First-principles data

Task: estimate the r²SCAN+rVV10 result for (C2H10N2)Br2 (space group C2/m).
Answer: number of 2p electrons per carbon atom in filled states 2.9, occupied C 2p band center relative to the valence band maximum -5.42 eV, number of 1s electrons per hydrogen atom in filled states 0.6, occupied H 1s band center relative to the valence band maximum -6.24 eV, number of 2p electrons per nitrogen atom in filled states 3.9 and occupied N 2p band center relative to the valence band maximum -7.55 eV

Q: What does r²SCAN + spin-orbit coupling give for barium hafnium sulfide (space group R-3c)?
A: The VB spin splitting is 0.00 meV, the spin-splitting parameter α of the valence band is 0.00 eV Å, the ΔSO (conduction band) is 0.22 eV, the conduction-band spin splitting is 0.00 meV and the CB spin-splitting coefficient α is 0.00 eV Å.